Computed values

1. In₂Pt₁₂ZrHf (space group I4/mmm): HSE06 hybrid DFT energy of formation -0.93 eV/atom
2. Fe₂RuBa₃O₉ (space group P3̄m1): HSE06 hybrid DFT energy of formation -2.00 eV/atom
3. Nb6Ga2C (space group I4/mmm): DFT (PBEsol) energy of formation -0.26 eV/atom
4. AgLiCsF₆ (space group P3̄1c): WC (remark: doubtful: it includes the strain energy of another functional's geometry) energy of formation -1.79 eV/atom